At the MS2 level, AlGa2N3 (I-4m2) (-2.25% biaxial strain in the (110) plane, other dimensions held) shows a strain energy per atom of 18.25 meV atom⁻¹ and a mean in-plane normal stress in the tension-positive convention of -11.23 GPa.